Calculations on monoclinic Y₆SbTe₃Se₂ [No. 12] with r²SCAN+rVV10 yield a 4d-projected electron count per Y site in the occupied bands of 2.2, a 5s-projected electron count per Sb site in the occupied bands of 1.5, a mean energy of the filled antimony 5s states measured from the Fermi level of -10.24 eV, a 5p-projected electron count per Sb site in the occupied bands of 3.9, a mean energy of the filled antimony 5p states measured from the Fermi level of -3.23 eV and a 5s-projected electron count per Te site in the occupied bands of 1.6.
With r²SCAN, we obtain for Rb3Ag2F9 [P-3m1] a 4p-projected electron count per Rb site in the occupied bands of 6.0, a Rb 4p-band center vs. VBM (occupied states) of -7.59 eV, a 4d-projected electron count per Ag site in the occupied bands of 8.9, an Ag 4d-band center vs. VBM (occupied states) of -3.46 eV, a 2p-projected electron count per F site in the occupied bands of 5.6 and a F 2p-band center vs. VBM (occupied states) of -2.21 eV.